First-principles data

Compound	Space group	Functional	Interband imaginary permittivity ε″ at 3 eV	Interband imaginary permittivity ε″ at 5 eV
Mg$_{4}$AuSn$_{3}$	P4/mmm	r²SCAN	8.2	3.0